transition-state theory on RPBE//r²SCAN+rVV10 predicts that the reaction O-SiHMe(OEt)* + O3 → O-SiH(OEt)(OOOMe)* (oxidant's insertion; following O-H* + SiHMe(OEt)2 → O-SiHMe(OEt)* + EtOH; the grafted Si is bonded to one O of the surface) on α-cristobalite SiO₂(101) surface with a single-silanol density of 4.9 nm⁻² (1.63 nm² cell) (remark: not checked against measurements; a lower path may exist; one determinant describes ozone poorly) has a log10(rate/s⁻¹) per free site from the gas at 1 Torr, 100 °C of -12.9, a log10(rate/s⁻¹) per free site from the gas at 1 Torr, 200 °C of -9.8, a log10(rate/s⁻¹) per free site from the gas at 1 Torr, 300 °C of -7.7 and a log10(rate/s⁻¹) per free site from the gas at 1 Torr, 400 °C of -6.3.
transition-state theory on ωB97M-V//r²SCAN+rVV10 predicts that the etch step (*Ge)3Ge(CH3) + HF(g) → (*Ge)2GeF(CH3) + *GeH (HF breaking the Ge-Ge back bond) on Ge(111) with one H bonded to every outermost Ge atom (1.25 nm² cell) (remark: r2SCAN+rVV10 missed its lab check on barriers) has a log10(rate/s⁻¹) per free site, from the gas at 1 Torr and 25 °C of -31.4, a log10(rate/s⁻¹) per free site, from the gas at 1 Torr and 250 °C of -16.7, a log10(rate/s⁻¹) per free site, from the gas at 1 Torr and 600 °C of -8.9 and a log10 of the unimolecular rate constant in s⁻¹ at 25 °C, adsorbed state to transition state of -24.1.